Computed values

## LiCaN in P42/mmc
PBEsol results
remark: without LO-TO splitting
top optical phonon: 756 cm⁻¹

## NbFeCoSi in F-43m
optB88-vdW results
remark: without LO-TO splitting
top optical phonon: 276 cm⁻¹